DFT-PBE run on cubic RbKZn2F6 (space group Fm-3m) finished: mean electronic relative permittivity = 2.416, long-wavelength refractive index (mean over directions) = 1.554, birefringence (extraordinary less ordinary index) = 0.000